Compound & Symmetry & Method & Result \\
\hline
monoclinic SnGe4O9 & C2 & r2SCAN+rVV10 & ΔE_f -1.75 eV atom⁻¹ \\
tetragonal CdIn2GeAs4 & I-4 & DFT (r2SCAN) & density ρ 5.51 g/cm3; ΔE vs. competing phases 20 meV per atom; atomisation energy per atom 2.90 eV atom⁻¹; electronic DOS g(E_F) 0.00 per eV per atom \\
cubic Tm3CdN & Pm-3m & RPA on RPBE's orbitals, for r2SCAN's lowest face & RPA surface energy 1.30 J/m2 \\
rhombohedral Rb6SBr4 & R-3c & r2SCAN+rVV10 & compression modulus 12 GPa \\